DFT results

[HSE06] Pd7AuAl8 (Cm): average DOS within approximately ±0.4 eV of the Fermi level = 0.297 states/eV per atom
[HSE06] iron distannide (Fddd, #70): net magnetic moment μ = 0.8 μ_B/atom
[HSE06] GaSc3N4 (Imm2, #44): theoretical minimum direct energy gap = 2.370 eV
[EAM (force field)] Fe7Ni (Pmmm), -0.75% biaxial strain in the (001) plane: strain energy per atom = 1.601 meV/atom, average in-plane normal stress (+ tensile, − compressive) = -3.023 GPa